DFT results

Task: estimate the PBEsol+D3 result for Hg$_{2}$GeSiAs$_{4}$ [I$\bar{4}$] (ε_[001] = -2%, uniaxial).
Answer: elastic strain energy 1.370 meV atom⁻¹ and uniaxial tensile stress (negative in compression) -0.860 GPa